First-principles data

| Compound | Symmetry | Functional | Result |
|---|---|---|---|
| Ag₄SBr₂ | P2₁/m, #11 | r2SCAN+rVV10 shifted to the HSE06 gap | long-wavelength refractive index 2.44; optical permittivity ε_opt 5.97; refractive index at a wavelength of 589 nm 2.75; zero-frequency electronic birefringence Δn(0) 0.156; refractive-index anisotropy at 589 nm 0.284; photon energy hν at the 1 per micron onset of direct absorption 2.14 eV |
| NaBe₂In₃F₈ | P3̄m1, #164 | r2SCAN shifted to the HSE06 gap | long-wavelength refractive index 1.81; optical permittivity ε_opt 3.28; refractive index at a wavelength of 589 nm 1.88; zero-frequency electronic birefringence Δn(0) 0.020; refractive-index anisotropy at 589 nm 0.026; Abbe number (ν_d) 16 |